Calculated properties

PBE+D3(BJ) predicts that GeSSe (space group P3m1, trigonal) has a mean atomic volume of 20.8 A^3/atom.